Computed values

compound  space group  system  method  remark  defect concentration at which κ_latt(300 K) is 10% below its defect-free value [cm^-3]  defect concentration at which κ_latt(300 K) is 50% below its defect-free value [cm^-3]
w-AlN  -  Bi-for-Al substitution, q = +2, w/o free-carrier scattering, directional avg.  HSE06 (partly with r2SCAN force constants) + T-matrix and Boltzmann transport  the same calculation in r2SCAN missed its lab check on dopants that give free carriers; the defect's scattering is probably a little low; from a small supercell, whose images affect the defect strongly  1.3e+18  3.3e+19
4H-SiC  P63mc  La-for-C substitution, 4H polytype, off-center La on the hexagonal C site, charge state -1, free-carrier scattering neglected, directionally averaged  HSE06 (partly with r2SCAN force constants) + T-matrix and Boltzmann transport  the same calculation in r2SCAN missed its lab check on dopants that give free carriers; the defect's scattering is probably a little low; from a small supercell, whose images affect the defect strongly  8.9e+17  2e+19
Si-I  -  substitutional Fe, net charge: -1, unpaired electrons: 1, free-carrier scattering omitted  PBEsol (partly with r2SCAN force constants) + T-matrix and Boltzmann transport  the same calculation in r2SCAN missed its lab check on dopants that give free carriers; leaves out scattering by the defect's spin or reorientation; rough, as its electronic state depends on the k-points  8.4e+17  3e+19
C  Fd-3m  Pt on C's site, charge +1, 1 unpaired electron, no free-carrier scattering  HSE06 (partly with r2SCAN force constants) + T-matrix and Boltzmann transport  the same calculation in r2SCAN missed its lab check on dopants that give free carriers; leaves out scattering by the defect's spin or reorientation; rough, as its electronic state depends on the k-points; the force constants are rough  5.9e+17  1.1e+19